First-principles data

At the LDA level, 4H-SZn in P6_3mc (remark: doubtful: it includes the strain energy of another functional's geometry) shows a total energy with respect to the R3m structure (form 1) of -0.11 meV per atom.
At the r2SCAN level, CdS in R3m (R3m (form 2) before relaxation) (remark: doubtful: it includes the strain energy of another functional's geometry) shows a total energy with respect to the R3m structure (form 1) of 0.46 meV per atom.